| crystal | case | functional | remark | C11 [GPa] | C22 [GPa] | C33 [GPa] | C23 [GPa] | C13 [GPa] | C12 [GPa] |
|---|---|---|---|---|---|---|---|---|---|
| polar o-HfO2 with 6.25% of the cations replaced by Y and 1.56% of the O sites left vacant as compensation | single-domain (111) epitaxial film at -3% in-plane biaxial strain, single Hf30Y2O63 SQS, 1 ∥ long axis, 3 ∥ polarization defined relative to the fluorite phase | DFT (PBEsol) | not checked against measurements | 422 | 401 | 390 | 143 | 153 | 188 |